Relaxed structures from a DFT study of Cr on Al's site at the threading edge (a-type) dislocation in AlN (P63mc)

They can include metastable forms and reference structures, such as a clean host or a free molecule. Learned potentials proposed many of the starting structures, and made any amorphous part.

The defect in the dipole's cell (Al339CrN340, net moment 3 μB), relaxed in r2SCAN:
680
Lattice="26.4386 0 -0.0002 1.6211 26.9622 -0.0001 0 0 9.9566" pbc="T T T"
Al 20.321 21.905 0.023
Al 24 21.875 0.016
N 8.98 9.06 1.822
N 22.188 16.23 1.841
N 20.886 19.099 1.839
N 23.487 19.092 1.841
N 18.921 0.204 1.899
N 22.189 0.178 1.898
N 15.621 0.346 1.9
N 25.486 0.269 1.898
N 2.371 0.425 1.897
N 12.298 0.541 1.9
N 5.698 0.59 1.899
N 8.997 0.651 1.901
N 20.57 2.832 1.895
N 23.809 2.845 1.895
N 0.643 2.943 1.896
N 17.325 2.903 1.897
N 3.96 3.106 1.898
N 14.034 3.061 1.899
N 7.324 3.303 1.901
N 10.68 3.28 1.902
N 19.007 5.522 1.892
N 22.189 5.488 1.891
N 25.381 5.533 1.893
N 15.803 5.634 1.898
N 2.168 5.657 1.897
N 12.528 5.841 1.905
N 5.465 5.872 1.906
N 8.983 6.245 1.932
N 20.658 8.19 1.883
N 23.725 8.192 1.883
N 17.613 8.283 1.884
N 26.777 8.29 1.883
N 3.334 8.479 1.88
N 14.624 8.462 1.881
N 11.75 8.736 1.858
N 6.204 8.765 1.856
N 22.19 10.885 1.874
N 19.208 10.953 1.875
N 25.175 10.953 1.875
N 1.679 11.144 1.878
N 16.269 11.139 1.878
N 4.584 11.389 1.872
N 13.366 11.374 1.873
N 7.482 11.628 1.858
N 10.476 11.62 1.858
N 20.714 13.607 1.864
N 23.664 13.603 1.864
N 17.804 13.815 1.875
N 26.577 13.809 1.874
N 3.049 14.045 1.876
N 14.896 14.042 1.877
N 5.98 14.248 1.871
N 11.971 14.244 1.872
N 8.978 14.315 1.87
N 19.326 16.469 1.867
N 25.05 16.456 1.866
N 1.509 16.706 1.877
N 16.43 16.716 1.878
N 4.458 16.893 1.877
N 13.486 16.897 1.878
N 7.463 16.99 1.877
N 10.487 16.991 1.877
N 18.063 19.374 1.877
N 26.305 19.354 1.875
N 2.84 19.524 1.88
N 15.095 19.542 1.882
N 5.891 19.635 1.882
N 12.054 19.646 1.883
N 8.975 19.678 1.883
N 20.303 21.875 1.897
N 24.041 21.858 1.897
N 17.011 22.091 1.898
N 27.344 22.053 1.896
N 4.161 22.213 1.892
N 13.774 22.248 1.893
N 7.377 22.307 1.891
N 10.573 22.32 1.891
N 22.171 24.457 1.904
N 18.835 24.597 1.903
N 25.509 24.554 1.902
N 2.406 24.722 1.897
N 15.511 24.793 1.899
N 5.709 24.877 1.895
N 12.232 24.93 1.897
N 8.977 24.958 1.896
Cr 22.186 20.663 2.236
Al 18.936 2.012 2.474
Al 22.189 1.984 2.474
Al 25.462 2.067 2.475
Al 2.331 2.219 2.476
Al 15.653 2.15 2.475
Al 12.327 2.349 2.476
Al 5.67 2.395 2.476
Al 8.998 2.468 2.476
Al 20.59 4.63 2.477
Al 23.793 4.643 2.477
Al 0.581 4.737 2.478
Al 17.382 4.702 2.477
Al 3.855 4.895 2.48
Al 14.13 4.856 2.48
Al 7.224 5.1 2.497
Al 10.789 5.072 2.503
Al 19.105 7.318 2.48
Al 22.191 7.283 2.479
Al 25.283 7.328 2.48
Al 1.909 7.449 2.483
Al 16.05 7.429 2.482
Al 4.901 7.638 2.484
Al 13.06 7.613 2.485
Al 7.716 7.942 2.493
Al 10.228 7.918 2.49
Al 20.681 9.98 2.478
Al 23.701 9.981 2.478
Al 17.683 10.078 2.479
Al 26.703 10.084 2.479
Al 3.215 10.277 2.478
Al 14.738 10.264 2.478
Al 6.113 10.539 2.474
Al 11.838 10.517 2.474
Al 8.977 10.76 2.472
Al 19.207 12.736 2.476
Al 22.189 12.662 2.474
Al 25.173 12.734 2.476
Al 1.663 12.94 2.476
Al 16.282 12.938 2.476
Al 4.575 13.176 2.475
Al 13.373 13.165 2.475
Al 7.494 13.379 2.477
Al 10.458 13.373 2.477
Al 20.7 15.369 2.472
Al 23.673 15.364 2.472
Al 17.807 15.607 2.475
Al 26.571 15.598 2.474
Al 3.039 15.838 2.476
Al 14.904 15.838 2.476
Al 5.984 16.022 2.478
Al 11.963 16.02 2.478
Al 8.975 16.086 2.478
Al 22.184 17.958 2.459
Al 24.969 18.236 2.471
Al 19.401 18.253 2.472
Al 1.407 18.5 2.475
Al 16.526 18.513 2.476
Al 4.396 18.678 2.476
Al 13.545 18.683 2.477
Al 7.443 18.771 2.476
Al 10.506 18.773 2.476
Al 18.594 21.119 2.458
Al 25.754 21.094 2.456
Al 2.585 21.297 2.468
Al 15.341 21.318 2.469
Al 5.795 21.418 2.472
Al 12.151 21.43 2.473
Al 8.977 21.463 2.473
Al 23.865 23.635 2.466
Al 20.473 23.655 2.467
Al 27.22 23.837 2.469
Al 17.126 23.881 2.47
Al 4.092 23.999 2.472
Al 13.839 24.039 2.473
Al 7.359 24.097 2.473
Al 10.596 24.112 2.474
Al 22.171 26.284 2.47
Al 18.867 26.403 2.473
Al 25.475 26.355 2.473
Al 2.362 26.514 2.474
Al 15.545 26.594 2.473
Al 5.685 26.672 2.473
Al 12.248 26.733 2.474
Al 8.978 26.759 2.474
N 7.686 7.847 4.344
N 10.26 7.83 4.344
N 8.976 10.73 4.33
N 20.688 15.34 4.347
N 23.684 15.335 4.346
N 22.185 17.9 4.313
N 24.961 18.204 4.347
N 18.934 2.032 4.386
N 22.191 2.005 4.385
N 25.463 2.09 4.385
N 2.332 2.248 4.386
N 15.65 2.173 4.388
N 5.673 2.423 4.391
N 12.321 2.375 4.392
N 8.998 2.491 4.392
N 20.592 4.642 4.38
N 17.385 4.715 4.383
N 23.793 4.657 4.38
N 0.577 4.754 4.382
N 3.85 4.916 4.387
N 14.134 4.874 4.388
N 7.235 5.129 4.395
N 10.768 5.106 4.394
N 19.11 7.315 4.372
N 22.192 7.284 4.372
N 25.278 7.327 4.371
N 1.894 7.44 4.37
N 16.064 7.419 4.371
N 4.869 7.612 4.364
N 13.091 7.586 4.365
N 20.678 9.97 4.366
N 23.704 9.972 4.366
N 17.677 10.062 4.367
N 26.709 10.07 4.366
N 14.733 10.242 4.367
N 3.22 10.257 4.366
N 6.117 10.509 4.355
N 11.834 10.487 4.357
N 22.188 12.646 4.358
N 19.194 12.716 4.361
N 25.186 12.715 4.36
N 1.678 12.919 4.365
N 16.268 12.916 4.366
N 13.359 13.143 4.364
N 4.588 13.155 4.363
N 7.501 13.359 4.353
N 10.45 13.353 4.354
N 17.798 15.585 4.362
N 26.581 15.576 4.361
N 3.048 15.819 4.367
N 14.895 15.818 4.368
N 5.991 16.009 4.364
N 11.956 16.006 4.365
N 8.975 16.076 4.363
N 19.413 18.226 4.35
N 1.397 18.484 4.369
N 16.537 18.496 4.37
N 4.391 18.672 4.372
N 13.55 18.675 4.373
N 7.442 18.769 4.372
N 10.507 18.77 4.372
N 22.184 20.713 4.439
N 18.627 21.119 4.402
N 25.718 21.093 4.401
N 2.569 21.307 4.387
N 15.357 21.325 4.388
N 5.79 21.429 4.382
N 12.157 21.439 4.382
N 8.978 21.473 4.38
N 20.484 23.682 4.393
N 23.849 23.661 4.392
N 17.128 23.902 4.388
N 27.215 23.861 4.387
N 4.091 24.023 4.385
N 7.36 24.117 4.384
N 10.597 24.13 4.384
N 13.84 24.058 4.386
N 22.17 26.31 4.389
N 18.865 26.423 4.391
N 25.474 26.377 4.389
N 2.364 26.543 4.387
N 15.541 26.619 4.389
N 5.688 26.701 4.387
N 8.979 26.783 4.387
N 12.246 26.756 4.388
Al 12.54 5.848 4.941
Al 5.449 5.881 4.939
Al 8.978 6.302 4.862
Al 8.979 9.001 4.942
Al 18.918 0.229 4.962
Al 22.19 0.203 4.962
Al 25.487 0.294 4.963
Al 15.618 0.37 4.963
Al 2.373 0.455 4.963
Al 5.699 0.615 4.962
Al 12.295 0.564 4.961
Al 8.997 0.671 4.96
Al 17.325 2.923 4.962
Al 20.57 2.85 4.963
Al 23.81 2.867 4.962
Al 0.643 2.968 4.962
Al 3.959 3.132 4.96
Al 14.033 3.083 4.96
Al 7.324 3.328 4.954
Al 10.679 3.307 4.953
Al 19.012 5.531 4.961
Al 22.19 5.498 4.962
Al 25.377 5.545 4.961
Al 15.813 5.643 4.957
Al 2.157 5.669 4.957
Al 20.659 8.187 4.965
Al 23.724 8.19 4.965
Al 17.616 8.275 4.966
Al 26.775 8.284 4.965
Al 14.631 8.446 4.965
Al 3.327 8.464 4.965
Al 6.208 8.728 4.956
Al 11.747 8.7 4.956
Al 19.201 10.939 4.967
Al 22.19 10.874 4.966
Al 25.182 10.939 4.966
Al 1.689 11.125 4.965
Al 16.259 11.12 4.965
Al 13.354 11.35 4.964
Al 4.596 11.365 4.964
Al 7.493 11.598 4.962
Al 10.464 11.59 4.962
Al 20.706 13.587 4.966
Al 23.671 13.583 4.966
Al 17.791 13.793 4.965
Al 26.59 13.788 4.964
Al 3.064 14.023 4.965
Al 14.881 14.02 4.965
Al 5.993 14.228 4.965
Al 11.957 14.223 4.966
Al 8.977 14.299 4.964
Al 22.187 16.2 4.96
Al 19.326 16.443 4.963
Al 25.052 16.427 4.963
Al 1.513 16.686 4.967
Al 16.425 16.695 4.967
Al 4.463 16.878 4.968
Al 13.481 16.88 4.969
Al 7.465 16.98 4.967
Al 10.485 16.981 4.968
Al 23.444 19.031 4.976
Al 20.939 19.05 4.974
Al 18.1 19.347 4.975
Al 26.269 19.328 4.974
Al 2.822 19.515 4.972
Al 15.112 19.53 4.972
Al 5.886 19.634 4.969
Al 12.059 19.643 4.969
Al 8.975 19.678 4.968
Al 20.38 21.886 4.985
Al 23.946 21.861 4.977
Al 17.029 22.107 4.971
Al 27.323 22.072 4.97
Al 4.154 22.229 4.967
Al 7.376 22.32 4.966
Al 10.576 22.332 4.966
Al 13.781 22.259 4.967
Al 22.17 24.492 4.963
Al 18.836 24.613 4.965
Al 25.504 24.57 4.964
Al 2.404 24.749 4.965
Al 15.51 24.814 4.964
Al 5.71 24.901 4.964
Al 12.231 24.949 4.964
Al 8.978 24.978 4.964
N 11.75 8.735 6.837
N 6.204 8.765 6.834
N 8.98 9.06 6.8
N 4.584 11.389 6.85
N 7.482 11.628 6.836
N 10.476 11.62 6.837
N 20.715 13.607 6.843
N 23.664 13.603 6.842
N 5.98 14.248 6.85
N 8.978 14.315 6.848
N 22.188 16.227 6.817
N 19.33 16.471 6.845
N 25.048 16.455 6.843
N 20.904 19.132 6.836
N 23.478 19.117 6.834
N 18.921 0.205 6.877
N 22.189 0.178 6.876
N 15.623 0.343 6.878
N 25.483 0.265 6.876
N 2.37 0.424 6.876
N 12.299 0.54 6.878
N 5.698 0.59 6.877
N 8.998 0.65 6.879
N 20.57 2.832 6.873
N 23.809 2.845 6.873
N 0.642 2.942 6.875
N 17.325 2.903 6.875
N 3.96 3.105 6.876
N 14.035 3.06 6.877
N 7.324 3.303 6.88
N 10.681 3.279 6.88
N 19.007 5.521 6.871
N 22.189 5.488 6.869
N 25.381 5.533 6.871
N 15.803 5.634 6.876
N 2.168 5.657 6.876
N 12.529 5.841 6.884
N 5.464 5.872 6.884
N 8.983 6.245 6.91
N 20.658 8.19 6.861
N 23.725 8.192 6.861
N 17.613 8.284 6.862
N 26.777 8.29 6.861
N 3.334 8.479 6.858
N 14.624 8.462 6.859
N 22.19 10.885 6.852
N 19.208 10.953 6.854
N 25.175 10.953 6.853
N 1.679 11.144 6.856
N 16.269 11.14 6.857
N 13.367 11.374 6.851
N 17.805 13.816 6.853
N 26.577 13.809 6.852
N 3.049 14.045 6.854
N 14.896 14.043 6.855
N 11.971 14.244 6.85
N 1.508 16.706 6.855
N 16.431 16.717 6.857
N 4.458 16.893 6.856
N 13.487 16.897 6.856
N 7.463 16.99 6.855
N 10.487 16.991 6.855
N 18.07 19.372 6.854
N 26.3 19.351 6.852
N 2.836 19.523 6.859
N 15.099 19.541 6.86
N 5.89 19.635 6.861
N 12.055 19.646 6.861
N 8.975 19.678 6.861
N 23.932 21.831 6.884
N 20.402 21.852 6.886
N 17.027 22.089 6.877
N 27.327 22.05 6.875
N 4.157 22.212 6.871
N 13.778 22.247 6.872
N 7.376 22.306 6.869
N 10.574 22.32 6.869
N 22.17 24.47 6.881
N 25.499 24.541 6.88
N 18.843 24.586 6.881
N 2.402 24.719 6.875
N 15.514 24.79 6.877
N 5.708 24.876 6.874
N 12.233 24.929 6.875
N 8.977 24.958 6.874
Al 22.195 20.66 7.342
Al 22.186 17.957 7.424
Al 24.959 18.237 7.443
Al 19.416 18.259 7.442
Al 18.619 21.112 7.424
Al 25.73 21.084 7.422
Al 2.578 21.296 7.445
Al 15.348 21.317 7.446
Al 5.793 21.418 7.45
Al 23.847 23.635 7.441
Al 20.487 23.655 7.441
Al 27.215 23.834 7.449
Al 17.13 23.879 7.449
Al 25.471 26.35 7.449
Al 18.87 26.398 7.449
Al 18.935 2.013 7.453
Al 22.19 1.985 7.453
Al 15.653 2.149 7.453
Al 25.461 2.065 7.453
Al 2.331 2.219 7.454
Al 12.328 2.349 7.454
Al 5.67 2.395 7.454
Al 8.999 2.467 7.454
Al 20.59 4.63 7.455
Al 23.793 4.642 7.455
Al 0.58 4.736 7.456
Al 17.382 4.702 7.456
Al 3.855 4.895 7.458
Al 14.131 4.856 7.458
Al 7.224 5.1 7.475
Al 10.79 5.072 7.481
Al 19.105 7.318 7.458
Al 22.191 7.283 7.457
Al 25.283 7.328 7.458
Al 1.909 7.449 7.461
Al 16.05 7.429 7.461
Al 4.901 7.638 7.463
Al 13.061 7.613 7.463
Al 7.716 7.942 7.471
Al 10.228 7.918 7.468
Al 20.681 9.979 7.456
Al 23.702 9.981 7.456
Al 17.683 10.079 7.458
Al 26.703 10.084 7.457
Al 3.215 10.277 7.456
Al 14.738 10.264 7.456
Al 6.113 10.539 7.453
Al 11.838 10.517 7.452
Al 8.977 10.76 7.451
Al 19.207 12.736 7.454
Al 22.189 12.661 7.453
Al 25.173 12.734 7.454
Al 1.663 12.94 7.454
Al 16.283 12.939 7.454
Al 4.575 13.176 7.454
Al 13.373 13.165 7.454
Al 7.494 13.379 7.456
Al 10.458 13.373 7.456
Al 20.701 15.369 7.45
Al 23.673 15.363 7.45
Al 17.81 15.609 7.453
Al 26.57 15.599 7.452
Al 3.038 15.838 7.454
Al 14.905 15.838 7.455
Al 5.984 16.023 7.456
Al 11.964 16.02 7.456
Al 8.975 16.087 7.456
Al 1.403 18.5 7.454
Al 16.531 18.513 7.455
Al 4.394 18.678 7.454
Al 13.548 18.684 7.455
Al 7.443 18.771 7.454
Al 10.506 18.773 7.454
Al 12.153 21.43 7.451
Al 8.977 21.463 7.451
Al 4.091 23.998 7.45
Al 13.841 24.038 7.451
Al 7.358 24.096 7.451
Al 10.597 24.111 7.452
Al 22.171 26.289 7.45
Al 2.361 26.512 7.452
Al 15.546 26.593 7.451
Al 5.685 26.672 7.452
Al 12.249 26.732 7.452
Al 8.978 26.759 7.452
N 25.278 7.327 9.35
N 1.894 7.44 9.348
N 16.064 7.419 9.349
N 4.869 7.612 9.342
N 13.091 7.586 9.343
N 7.686 7.847 9.322
N 10.26 7.83 9.322
N 20.678 9.97 9.344
N 23.704 9.972 9.344
N 17.677 10.062 9.345
N 26.709 10.07 9.345
N 14.732 10.242 9.345
N 3.22 10.257 9.344
N 6.117 10.509 9.333
N 11.834 10.487 9.335
N 8.976 10.73 9.308
N 22.188 12.646 9.337
N 19.194 12.715 9.339
N 25.186 12.714 9.338
N 1.678 12.918 9.343
N 16.268 12.915 9.344
N 13.359 13.143 9.343
N 4.588 13.155 9.341
N 7.501 13.359 9.332
N 10.45 13.353 9.332
N 20.688 15.34 9.326
N 23.684 15.335 9.325
N 17.796 15.584 9.34
N 26.582 15.575 9.339
N 3.048 15.819 9.345
N 14.894 15.818 9.346
N 5.991 16.009 9.342
N 11.956 16.006 9.343
N 8.975 16.075 9.341
N 22.185 17.896 9.28
N 19.407 18.222 9.322
N 24.965 18.201 9.321
N 1.398 18.485 9.348
N 16.536 18.496 9.349
N 7.443 18.769 9.35
N 18.934 2.032 9.364
N 22.191 2.004 9.363
N 25.464 2.091 9.363
N 2.333 2.248 9.364
N 15.65 2.173 9.366
N 5.673 2.423 9.369
N 12.321 2.375 9.37
N 8.998 2.491 9.37
N 20.592 4.642 9.359
N 17.385 4.715 9.361
N 23.793 4.657 9.358
N 0.577 4.754 9.36
N 3.85 4.916 9.365
N 14.134 4.874 9.366
N 7.235 5.129 9.373
N 10.768 5.107 9.372
N 19.11 7.315 9.35
N 22.192 7.284 9.35
N 4.392 18.672 9.35
N 13.549 18.675 9.351
N 10.507 18.77 9.35
N 18.619 21.118 9.364
N 25.726 21.092 9.363
N 2.571 21.307 9.363
N 15.355 21.325 9.364
N 5.79 21.429 9.359
N 12.156 21.439 9.36
N 8.978 21.473 9.358
N 20.479 23.685 9.367
N 23.853 23.663 9.367
N 17.127 23.903 9.367
N 27.216 23.862 9.365
N 4.092 24.023 9.363
N 7.36 24.117 9.362
N 10.597 24.13 9.362
N 13.84 24.058 9.364
N 22.17 26.308 9.37
N 18.865 26.426 9.366
N 25.474 26.378 9.365
N 2.364 26.544 9.364
N 15.541 26.62 9.367
N 5.688 26.701 9.365
N 8.979 26.783 9.365
N 12.246 26.756 9.366
N 22.2 20.703 9.47
Al 8.978 6.302 9.841
Al 18.918 0.228 9.941
Al 22.191 0.202 9.941
Al 25.488 0.296 9.941
Al 15.617 0.372 9.941
Al 2.373 0.456 9.941
Al 5.699 0.615 9.94
Al 12.295 0.564 9.94
Al 8.996 0.671 9.939
Al 17.324 2.923 9.94
Al 20.57 2.85 9.941
Al 23.81 2.867 9.94
Al 0.643 2.968 9.94
Al 3.959 3.132 9.938
Al 14.033 3.084 9.938
Al 7.324 3.329 9.932
Al 10.679 3.307 9.931
Al 19.012 5.531 9.94
Al 22.19 5.498 9.94
Al 25.377 5.545 9.939
Al 15.813 5.643 9.936
Al 2.157 5.669 9.935
Al 12.54 5.848 9.919
Al 5.449 5.881 9.917
Al 20.659 8.187 9.943
Al 23.724 8.19 9.943
Al 17.616 8.275 9.944
Al 26.775 8.284 9.943
Al 14.631 8.446 9.944
Al 3.327 8.464 9.943
Al 6.208 8.728 9.934
Al 11.747 8.7 9.935
Al 8.979 9.001 9.921
Al 19.201 10.939 9.945
Al 22.19 10.874 9.945
Al 25.182 10.939 9.945
Al 1.689 11.125 9.943
Al 16.259 11.12 9.944
Al 13.354 11.35 9.942
Al 4.596 11.365 9.942
Al 7.493 11.598 9.94
Al 10.464 11.59 9.94
Al 20.706 13.586 9.945
Al 23.671 13.583 9.944
Al 17.791 13.792 9.943
Al 26.591 13.787 9.942
Al 3.064 14.023 9.943
Al 14.881 14.019 9.943
Al 5.993 14.228 9.944
Al 11.957 14.223 9.944
Al 8.977 14.299 9.942
Al 22.188 16.199 9.939
Al 19.324 16.441 9.941
Al 25.053 16.426 9.941
Al 1.514 16.686 9.945
Al 16.425 16.694 9.945
Al 4.464 16.878 9.947
Al 13.48 16.88 9.947
Al 7.465 16.98 9.946
Al 10.485 16.981 9.946
Al 20.933 19.031 9.945
Al 23.447 19.02 9.945
Al 2.824 19.515 9.95
Al 15.111 19.53 9.95
Al 5.886 19.634 9.947
Al 12.059 19.643 9.948
Al 8.975 19.678 9.946
Al 17.022 22.107 9.947
Al 27.329 22.072 9.946
Al 4.155 22.229 9.945
Al 7.376 22.32 9.944
Al 10.575 22.332 9.944
Al 13.78 22.259 9.945
Al 22.17 24.488 9.944
Al 18.832 24.62 9.945
Al 25.507 24.575 9.945
Al 2.405 24.75 9.944
Al 15.509 24.815 9.943
Al 5.71 24.901 9.943
Al 12.231 24.949 9.942
Al 8.978 24.978 9.942
Al 18.098 19.346 9.952
Al 26.27 19.327 9.951
